MnNiP₄ (#10) by TM (remark: doubtful: it includes the strain energy of another functional's geometry) => formation energy from the elements -0.5 eV atom⁻¹
ZnHg₅Se₄Te₂ (#156) by r2SCAN meta-GGA (remark: without LO-TO splitting) => highest Γ-point phonon frequency 183 cm^-1
SrAs2SeS3 (P1) by HSE06 hybrid DFT => computed band gap E_g 2.1 eV
Cu₃TaS₃Te (#160) by r2SCAN meta-GGA => computed minimum vertical band gap 2.281 eV
A-lanthanum oxide, biaxial ε_∥ = +1.6%, (10-10) plane by LAK => computed band gap E_g 4.3 eV; vs observed: unstrained La2O3 (P-3m1): band gap 6.0 eV (indirect, approximate)
tellurium disulfide (#5), under +4.5% shear between [001] and [010] by HSE06+D3 => mean nearest-neighbour distance 2.175 Å, minimum distance from Te to its nearest neighbors 2.417 Å, longest Te bond length in the first coordination shell 2.419 Å
Sr₂Cr₂OTe₂F₂ (#139), external pressure of 12 GPa by r2SCAN meta-GGA => lattice parameter a 4.138 Å, lattice parameter c 17.88 Å, ρ_calc 6.384 g/cm³, mean nearest-neighbour distance 2.391 Å, average of the 4 shortest interatomic distances from the Te site 2.794 Å
CdBiSbTe (#160) by WC => computed minimum vertical band gap 0.562 eV